DFT results

When AsMg2Na2Sb [P4/nmm] (superlattice with a 2 + 2 repeat) is calculated with HSE06 hybrid DFT, the shear modulus (Hill average) is 19.16 GPa, the Young's modulus (Hill average) is 48.05 GPa, the elastic constant C11 is 73.14 GPa, the elastic constant C12 is 5.87 GPa, the elastic constant C13 is 18.68 GPa and the elastic constant C33 is 60.12 GPa.
We ran PET-OMat-S (machine-learned potential) on Al5As5Bi2Ga2 [R3m] and found that its shear modulus (Hill average) is 29.09 GPa, its Young's modulus (Hill average) is 74.08 GPa, its elastic constant C11 is 96.71 GPa, its elastic constant C12 is 32.70 GPa, its elastic constant C13 is 31.76 GPa and its elastic constant C33 is 104.0 GPa.
We ran PET-MAD-S 1.6 (machine-learned potential) on F9Lu2Sc [R-3] and found that its shear modulus (Hill average) is 44.30 GPa, its Young's modulus (Hill average) is 114.4 GPa, its highest zone-centre vibration of the computed cell is 565.1 cm⁻¹, its energy of mixing from LuF3 and ScF3 in the P-3m1 structure is -0.837 meV/atom, its Poisson's ratio (Hill average) is 0.291 and its longitudinal speed of sound in a polycrystal is 5.024 km/s.
When AlGaInN3 [Cm] is calculated with r2SCAN meta-GGA, the shear modulus (Hill average) is 94.73 GPa, the Young's modulus (Hill average) is 241.7 GPa, the Poisson's ratio (Hill average) is 0.276, the Vickers hardness (empirical estimate) is 14.30 GPa and the longitudinal speed of sound in a polycrystal is 7.322 km/s.
We ran DFT (PBEsol) on Cd6HgSeTe6 [R3m] and found that its shear modulus (Hill average) is 13.89 GPa, its Young's modulus (Hill average) is 37.55 GPa, its elastic constant C11 is 64.67 GPa, its elastic constant C12 is 32.86 GPa, its elastic constant C13 is 29.17 GPa and its elastic constant C33 is 68.65 GPa.
When Al2CdZn2 [I4/mmm] is calculated with PET-MAD-S 1.6 (machine-learned potential), the shear modulus (Hill average) is 12.81 GPa, the Young's modulus (Hill average) is 36.19 GPa, the elastic constant C11 is 81.07 GPa, the elastic constant C12 is 71.49 GPa, the elastic constant C13 is 47.03 GPa and the elastic constant C33 is 129.4 GPa.
When CaGa2O5Pb [Cm] is calculated with MACE-MPA-0+D3(BJ) (machine-learned potential), the shear modulus (Hill average) is 45.65 GPa, the Young's modulus (Hill average) is 121.3 GPa, the highest zone-centre vibration of the computed cell is 699.7 cm⁻¹, the energy of mixing from Ca2Ga2O5 and Pb2Ga2O5 in the Ima2 structure is 16.36 meV/atom, the Poisson's ratio (Hill average) is 0.328 and the longitudinal speed of sound in a polycrystal is 5.224 km/s.
We ran PET-MAD-S 1.6 (machine-learned potential) on TiRuCu4 [F-43m] and found that its shear modulus (Hill average) is 85.82 GPa, its Young's modulus (Hill average) is 220.5 GPa, its elastic constant C11 is 298.8 GPa, its elastic constant C12 is 106.9 GPa, its elastic constant C44 is 79.64 GPa and its Poisson's ratio (Hill average) is 0.285.